According to B2GP-PLYP-D3(BJ)//ωB97X-D3(BJ), gaseous SiCpMe3 (name: (cyclopentadienyl)trimethylsilane) (remark: not checked against measurements) has a vertical ionization energy of 8.16 eV and an adiabatic ionisation energy of 7.76 eV. According to ωB97M-V//ωB97X-D3(BJ), gaseous TiCpF2 (name: (cyclopentadienyl)difluorotitanium) (remark: not checked against measurements) has a vertical ionization energy of 7.98 eV and an adiabatic ionisation energy of 7.84 eV. At the PBE0-D3(BJ)//ωB97X-D3(BJ) level, gaseous GeMe(OH) (name: hydroxo(methyl)germanium) (remark: not checked against measurements) shows a vertical ionization energy of 8.66 eV, an adiabatic ionisation energy of 8.33 eV, an EA_v of 0.19 eV, an AEA of 0.34 eV and a first VDE of the corresponding monoanion of 0.42 eV. According to r2SCAN-D4//ωB97X-D3(BJ), gaseous Cu(OH)(dmap) (name: (1-dimethylamino-2-propoxo)(hydroxo)copper) (remark: not checked against measurements) has a vertical ionization energy of 7.93 eV. At the ωB97M-V//ωB97X-D3(BJ) level, gaseous VI4 (name: vanadium tetraiodide) (remark: not checked against measurements; unsure, as CCSD(T) disagrees; the double hybrid and the other functionals disagree) shows a vertical ionization energy of 8.58 eV and an adiabatic ionisation energy of 8.56 eV. According to B2GP-PLYP-D3(BJ)//ωB97X-D3(BJ), gaseous BO (name: boron monoxide) (remark: not checked against measurements) has a vertical ionization energy of 13.03 eV, an adiabatic ionisation energy of 13.05 eV, an EA_v of 2.39 eV and a first VDE of the corresponding monoanion of 2.47 eV. At the r2SCAN-D4//ωB97X-D3(BJ) level, gaseous MoOCl(NEt2) (name: chloro(diethylamido)oxomolybdenum) (remark: not checked against measurements; a ground state's spin is unsure) shows a vertical ionization energy of 7.56 eV, an adiabatic ionisation energy of 7.02 eV, an EA_v of 0.86 eV and an AEA of 1.15 eV. At the PBE0-D3(BJ)//ωB97X-D3(BJ) level, gaseous InH(NEtMe) (name: (ethylmethylamido)hydridoindium) (remark: not checked against measurements) shows a vertical ionization energy of 7.41 eV, an adiabatic ionisation energy of 6.23 eV, an EA_v of 1.02 eV, an AEA of 1.58 eV and a first VDE of the corresponding monoanion of 1.86 eV. According to PBE0-D3(BJ)//ωB97X-D3(BJ), gaseous BBr3 (name: boron tribromide) has a vertical ionization energy of 10.21 eV and an adiabatic ionisation energy of 10.20 eV. At the PBE0-D3(BJ)//ωB97X-D3(BJ) level, gaseous Ni(CO)3(N2) (name: tricarbonyl(dinitrogen)nickel) (remark: not checked against measurements; the double hybrid and the other functionals disagree) shows a vertical ionization energy of 8.20 eV and an adiabatic ionisation energy of 7.73 eV. At the PBE0-D3(BJ)//ωB97X-D3(BJ) level, gaseous Mg(NMe2)(OH) (name: (dimethylamido)(hydroxo)magnesium) (remark: not checked against measurements) shows a vertical ionization energy of 7.44 eV, an AEA of 0.53 eV and a first VDE of the corresponding monoanion of 1.13 eV. At the CCSD(T)//ωB97X-D3(BJ) level, gaseous YH2(NH2) (name: amidodihydridoyttrium) (remark: not checked against measurements) shows a vertical ionization energy of 9.13 eV, an IE_ad (rearranged cation structure) of 6.96 eV, an EA_v of 0.30 eV, an AEA of 0.65 eV and a first VDE of the corresponding monoanion of 0.80 eV.